First-principles data

crystal  space group  method  energy of formation [eV/atom]  experiment
BaSrLuH7  C2/c  DFT (r2SCAN)  -0.58  -
HfVO4F  P4/n  r2SCAN+rVV10  -3.22  -
RuZnGa2  Fm-3m  DFT (r2SCAN)  0.04  -
orthorhombic LaTiO3  -  DFT (r2SCAN)  -3.52  -
Hf3Os2Au2  P4/mmm  DFT (r2SCAN)  -0.66  -
Sr2MgHfO5  Ima2  DFT (r2SCAN)  -3.29  -
As2Te3  Pnma  r2SCAN+D4  0.04  As2Te3 (monoclinic, C2/m): formation enthalpy = -0.0781 eV/atom (298.15 K)
CaPtAl  Pnma  DFT (r2SCAN)  -1.03  -
PdIrO4  P2/m  DFT (r2SCAN)  -0.72  -
Nb8Co2Al9  P-6m2  DFT (r2SCAN)  -0.43  -
NbRuSi2  Pnma  DFT (LDA)  -0.70  -
Co2IrPd7  P4/mmm  DFT (r2SCAN)  0.01  -
sarcopside Fe3(PO4)2  P21/c  r2SCAN+U  -2.16  -
BaCe2ZrN4  Cmmm  DFT (r2SCAN)  -1.51  -
NaPdSi  P4/nmm  DFT (r2SCAN)  -0.39  -
ordered W4Cd0.5Zn0.5  C2/m  DFT (r2SCAN)  0.06  -
Na2ThOs4Si2P2  P4/nmm  DFT (r2SCAN)  -0.60  -
Pb26HgS27  Fm-3m  r2SCAN+rVV10  -0.65  -
Ag3TaS4  I-42m  DFT (r2SCAN)  -0.56  -
K3SrCaY3Mn4O16  P-1  DFT (r2SCAN)  -2.69  -
FePd  P-3m1  DFT (r2SCAN)  -0.07  -
YCrWO6  Pna21  DFT (r2SCAN)  -2.88  -
Rb2ZnO2  Ibam  r2SCAN+rVV10  -1.47  -
Cu2Ni2Mo3O12  Pnma  r2SCAN+U  -1.57  -
EuHg4P12Te  P-6  r2SCAN+rVV10  -0.12  -
ThTeS  P4/nmm  DFT (r2SCAN)  -1.95  -
MgBe2(PO4)2  P-3c1  DFT (r2SCAN)  -2.75  -
Ac5Si4  P6/mmm  DFT (r2SCAN)  -0.62  -
Ag23CuS8Br8  Cm  r2SCANh  -0.29  -
Si4B4O7N4H2  Pm  DFT (r2SCAN)  -2.02  -
Y2CdSe4  Pnma  r2SCAN+rVV10  -1.75  -
KNaTa2O6  R3  DFT (r2SCAN)  -2.90  -